Computed values

crystal; case; theory; remark; Bader net atomic charge (NAC) of Hf [e]; total Bader charge of the ligands [e]; Hf atom outward displacement [Å]; bond length from the Hf atom to its nearest bonded surface atom [Å]; Nb(Hf–surface), remaining
fluorinated m-HfO2(-111), F areal density 18.3 × 10¹⁴ cm⁻²; "top Hf atom (originally bonded to 6 F; already out on the surface, 6.3 Å from its lattice site) carrying 3 Cl (the surface has 3 F fewer), restructured surface, 1.31 nm² supercell"; r2SCAN+rVV10; "the surface has many rebuilt forms, and lower ones may exist; the surface is metastable, as it has a lower form"; 2.60; -1.81; 0.01; 2.17; 3
amorphous HfF4; top Hf atom (originally bonded to 6 F) carrying 4 OCH3 (the surface has 4 F fewer), 1.39 nm² cell; r2SCAN+rVV10; "a state may be metastable; one site of one small amorphous model"; 2.73; -2.45; 0.11; 2.14; 2